Computed values

transition-state theory on rev-vdW-DF2//r2SCAN+rVV10 gives the reaction [C4H9S]* + MoCp2H2 → H* + [C4H9S]MoH(C5H5)2* (MoCp2H2 = bis(cyclopentadienyl)dihydridomolybdenum) at a full inhibitor layer of butanethiol (bound by BuSH → C4H9S* + ½ H2; 5.9 per nm²), less one molecule per cell, on bare Mo(110) (1.54 nm² cell, gas at 10 Pa) (remark: not checked against measurements; from a constrained structure, not a true saddle; the product can fall back, so it assumes a further step that takes 1 s; the top may be a constrained point on the way into the layer; with estimated vibrations) a lg(r_net / s⁻¹) per site, competing pathways excluded, T = 150 °C of -11.5, a lg(r_net / s⁻¹) per site, competing pathways excluded, T = 250 °C of -12.1 and a lg(r_net / s⁻¹) per site, competing pathways excluded, T = 350 °C of -12.4. LAK on r2SCAN geometries gives a Ga atom (neighbours O at 1.78, 1.79 and 1.89 Å; nearest metal Zn at 2.73 Å; 1.83 Å from the defect) at an O vacancy holding one H (charge 0; as H on metal; the missing O was bonded to 1 In and 2 Ga; nearest metals In at 1.5 Å, Ga at 1.8 Å, Zn at 2.3 Å, Ga at 2.8 Å and Zn at 3.7 Å) in amorphous InGaZnO_x (In/Ga/Zn molar ratio 1/2/1) (remark: not checked against measurements; a learned potential made the glass; the isotropic part lacks core polarization; this form is never the stable one in HSE06) a ⁶⁹Ga Fermi-contact hyperfine constant of 444 MHz, a principal ⁶⁹Ga hyperfine coupling constant of smallest magnitude of 390 MHz, a principal ⁶⁹Ga hyperfine coupling constant of intermediate magnitude of 395 MHz and a largest-magnitude principal value of the ⁶⁹Ga hyperfine tensor of 546 MHz. DFT-r2SCAN gives a H–O defect pair (H_i–O_i) in InGaZnO4 (space group No. 10) (Ga and Zn ordered in rows, charge -1, C1 but nearly Cs symmetry, local vibrational mode: the highest of 4 found about its light atoms, mainly a stretch of O-H) (remark: the defect has a further local mode, which wasn't calculated) a KE(defect H)/KE(mode) of 0.95 and a KE(defect O)/KE(mode) of 0.05. r2SCAN+rVV10 gives one Bi atom on substrate-free monolayer 1H-WSe2 with a W-centred vacancy complex that includes all six Se neighbours, three from each face (at its adsorption site) a Bader charge on the Bi atom of -0.23 e, a Hirshfeld moment on Bi of 0.04 μ_B, a net spin moment of 1 μ_B and a d_min(Bi–W) of 3.07 angstrom. DD-r2SCAN predicts that a N interstitial defect in ZnO (spin-polarized, total moment 2 μB at charge state +1 and 1 μB at charge state 0) (remark: from an extrapolated curve; such barriers missed their lab check, and real ones can be far lower) has a classical barrier for electron capture at charge state +1 (configuration-coordinate diagram) of 0.03 eV, a non-radiative electron-capture barrier by Marcus theory, starting from charge state +1 of 0.02 eV and an activation barrier for capture of a hole at charge 0, Marcus model of 0.31 eV. DFT-r2SCAN predicts that Sc replacing Cd at the coherent twin interface with (111) twin plane in CdTe (space group No. 216) (rotation twin, q = +1) has a Bader charge on Sc at the site closest to the fault plane of 1.69 e, a nearest-neighbour distance of Sc at the site closest to the fault plane of 2.805 angstrom, a QTAIM charge of Sc at a site remote from the fault of 1.69 e and a dNN(Sc) far from the fault of 2.809 angstrom. HSE06 on r2SCAN+rVV10 geometries predicts that a vacant O site at the 180° domain wall lying in the (110) plane of the polar o-phase (Pca2₁) of Hf0.5Zr0.5O2 (with the tetragonal pattern reversed and the polar layers in register, cations ordered in planes that alternate along c, charge 0, defect at (0.25, 0.25, 0.25) of the non-polar parent's cell, 4-fold O site, one defect per 74 Å² of wall) (remark: not checked against measurements) has a defect-to-DW binding energy (positive means attraction) of 0.033 eV and an absolute energy difference between the two domains of 0.025 eV. scalar-relativistic CCSD(T) predicts that the isolated neutral V–Ag diatomic system (lowest unrestricted SCF solution located) (remark: unlike r2SCAN's) has a net number of unpaired electrons at 0.6 Å of 4. HSE06 (relaxed in HSE06) gives interstitial H2 in a-InGaZnO with In:Ga:Zn = 10:1:1 (averaged over void-adjacent sites) (remark: a learned potential made the glass; not checked against measurements) a lowest activation energy Ea for single-step conversion of H2 to an M–H/OH pair at net charge 0 of 0.42 eV and a lowest single-jump migration energy Em of H2 (charge 0) of 1.03 eV. transition-state theory on HSE06-D3(BJ)//r2SCAN+rVV10 gives bis(cyclopentadienyl)ruthenium adsorbed on a full inhibitor layer of butylphosphonic acid (bound by BuPO3H2 + OH* → PC4H10O3* + H2O; 0.7 per nm²) on methylated a-SiO2 (SiOCH model) with 2.8 Si-CH3 and 1.4 OH per nm² (in-plane cell area 1.45 nm²) (remark: not checked against measurements; one patch of a glass that a learned potential made; the slab may have a lower form; with estimated vibrations) an Arrhenius activation energy Ea,des for desorption of the intact molecule, T = 250 °C of 0.74 eV, a log10 of the first-order rate constant for molecular desorption in s⁻¹ at 150 °C of 7.5, a log10 of the first-order rate constant for molecular desorption in s⁻¹ at 250 °C of 9.2 and a log10 of the first-order rate constant for molecular desorption in s⁻¹ at 350 °C of 10.3. CCSD(T)//ωB97X-D3(BJ) gives gaseous AlCl2(NH2) (name: amidodichloroaluminium) an IP_vert of 10.56 eV. transition-state theory on HSE06-D3(BJ)//r2SCAN+rVV10 predicts that the reaction CH3(g) + H* → CH4(g) (abstraction by a radical) at a surface Si atom on H-covered 3C-SiC(001)-2×1 (in-plane supercell area 1.52 nm²) (remark: r2SCAN+rVV10 missed its lab check on barriers) has a log rate (base 10, s⁻¹ per free site) with the gas at 1 Torr as the initial state, at 1100 °C of 4.0, a log rate (base 10, s⁻¹ per free site) with the gas at 1 Torr as the initial state, at 1350 °C of 4.1 and a log rate (base 10, s⁻¹ per free site) with the gas at 1 Torr as the initial state, at 1600 °C of 4.2. rev-vdW-DF2 on r2SCAN+rVV10 geometries gives one Pb atom on free-standing monolayer h-BN with a divacancy (remark: not checked against measurements; leaving the opening costs more) a barrier to cross the sheet from its landing position of 2.52 eV. DFT-r2SCAN gives oxygen vacancy in amorphous In–Ga–Zn–O (In:Ga:Zn = 2:1:3) (N = 162 atoms, sample 4, EF − E_CBM = 0, with respect to ½O2) (remark: a learned potential made the glass; not checked against measurements; corrected for the glass's own relaxation) a formation energy at the most stable site in charge state +2 of 1.38 eV. rev-vdW-DF2//r2SCAN+rVV10 gives the reaction Ru(tmm)(CO)3 → Ru(tmm)(CO)2* + CO* (Ru(tmm)(CO)3 = tricarbonyl(trimethylenemethane)ruthenium) at a full inhibitor layer of pyridine (bound by pyridine → pyridine*; 2.5 per nm²), less one molecule per cell, on clean Ru(0001) surface (in-plane cell area 1.57 nm²) (remark: not checked against measurements) an apparent barrier (transition state vs. separated reactants) of -3.10 eV, a ΔETS = ETS(with inhibitor) − ETS(without inhibitor), best site on each surface of 0.24 eV and a reaction energy to the adsorbed products, relative to the separated reactants of -3.13 eV. harmonic transition-state theory on r2SCAN+rVV10//rev-vdW-DF2 predicts that loss of the cyclic C(CHCH3)CHCHCHCH ligand from adsorbed Ni(cyclo-C(CHCH3)CHCHCHCH) to the Ni(111) surface, leaving Ni* (remark: the same calculation in rev-vdW-DF2 missed its lab check on barriers) has a lg(k_fwd/s⁻¹) at 200 °C of 9.2, a lg(k_fwd/s⁻¹) at 300 °C of 9.8, a lg(k_fwd/s⁻¹) at 400 °C of 10.2 and a log10 of the backward rate constant in site⁻¹ s⁻¹ at 300 °C and unit coverages of 10.3. PBEsol ΔSCF on r2SCAN+rVV10 geometries gives a C atom (bonded to H, 2 C and Ru; one of 7 alike) of intact adsorbed Ru(EtCp)2 on ZrO2(-111) (monoclinic, clean surface) (surface coverage 0.75 nm⁻²) (remark: not checked against measurements) a core-level C 1s binding-energy shift (relative to C bonded to H, 2 C and Ru in gaseous Ru(EtCp)2, 1.43, 1.43 and 2.18 Å from its heavy neighbours) of 0.06 eV. harmonic transition-state theory on rev-vdW-DF2 gives the reaction RhCl(CO)2* + Zn* → Rh(CO)2* + ZnCl* on Rh(111) (remark: this method missed its lab check on barriers; close to its periodic image, so may depend on the cell's size; a lower path, on which other bonds change too, may exist) a log₁₀(k1/s⁻¹), forward step, per site with θ = 1 for each adsorbed reactant, T = 200 °C of 8.2, a log₁₀(k1/s⁻¹), forward step, per site with θ = 1 for each adsorbed reactant, T = 300 °C of 9.1, a log₁₀(k1/s⁻¹), forward step, per site with θ = 1 for each adsorbed reactant, T = 400 °C of 9.8 and a log10 of the backward rate constant in site⁻¹ s⁻¹ at 300 °C and unit coverages of 8.8. PBE0-D3(BJ)//ωB97X-D3(BJ) gives the gas-phase dissociative electron attachment e⁻ + ZnCl2(OH2) → ZnCl2⁻ + H2O (remark: not checked against measurements) a thermodynamic threshold (T = 0 K) of -0.61 eV. r2SCAN+rVV10 predicts that the reaction OH(surface) + HF(g) → F(surface) + H2O(g) on Al2O3 (amorphous, OH-terminated, rearranged) with F substituted for OH at an areal density of 0.9 nm⁻² (1.11 nm² slab cell) (remark: not checked against measurements; one patch of a glass that a learned potential made) has a ΔEr averaged over coverage from 0 to this value of -0.59 eV. HSE06 on r2SCAN geometries gives an O atom (bonded to 3 In and 1 Zn; 3.10 Å from the defect) at interstitial H (charge -1; as H on metal; nearest metals Zn at 1.6 Å, In at 1.8 Å, In at 3.2 Å, In at 3.4 Å and Ga at 3.5 Å) in amorphous InGaZnO_x (In/Ga/Zn molar ratio 2/1/1) (remark: such values missed their lab check; a learned potential made the glass; usually not the lowest form at this charge; includes a lasting rearrangement of the glass) a C_Q(¹⁷O) of 1.84 MHz. r2SCAN+rVV10 gives the band of the Si-H stretch of SiH bonded to three Si (one mode per cell) at the reacting site after the step GeH4(g) → GeH3* + H* (at two neighbouring top atoms (bare Si and bare Si)) on otherwise H-passivated (111) surface of Si (1.2 nm² per periodic cell) (remark: the product may have lower forms) a band position (harmonic approximation) of 2149 cm-1, an anharmonic vibrational frequency in the Morse approximation of 2070 cm-1 and a harmonic frequency with H replaced by D of 1545 cm-1. DFT-HSE06 predicts that Mo at the Ge position in rutile GeO2 (space group No. 136) (remark: less sure for a partly filled d or f shell; the host's gap may be too narrow) has a (2+/+) defect level above the top of the valence band of 0.74 eV, a (2+/+) defect level below the bottom of the conduction band of 3.06 eV, a (+/0) defect level above the top of the valence band of 2.45 eV and a (+/0) defect level below the bottom of the conduction band of 1.35 eV. vdW-DF2 predicts that MoO2Cl2 adsorbed on bare Pd(111) (coverage 0.95 per nm², reacted: split into MoO2Cl (on Pd) and Cl (on Pd), 1 Mo-Cl bond opened) (remark: the same calculation in r2SCAN+rVV10 missed its lab check; other products may be lower) has a reactive adsorption energy from the gas (negative if exothermic) of -1.10 eV.